DFT results

Task: estimate the PBEsol result for Pd4 cluster on Ti(0001) (most favorable lying-down configuration) (remark: the program warned about an electronic state; the slab's magnetism may be an artefact).
Answer: shortest Pd-Pd distance in the cluster 2.79 Å, shortest bond length to surface Ti 2.42 Å, sum of the Hirshfeld spin moments of the cluster atoms 0.0 μB and binding energy of the cluster to the surface, relative to the free cluster in the same frozen geometry (positive if bound) 17.25 eV

Q: What does r²SCAN+rVV10 give for a 2-atom palladium cluster adsorbed on the α-cristobalite SiO2(101) surface bearing 2.4 trimethylsiloxy and 2.4 OH groups per nm² (most stable isomer not lying flat on the surface) (remark: may include a change of the surface itself; an atom lies within the surface)?
A: The shortest Pd-Pd distance in the cluster is 2.52 Å, the shortest bond length to surface H is 1.91 Å, the overall charge state of the cluster from Bader charge analysis is 0.03 e, the sum of the Hirshfeld spin moments of the cluster atoms is 0.0 μB and the binding energy of the cluster to the surface, relative to the free cluster in the same frozen geometry (positive if bound) is 2.10 eV.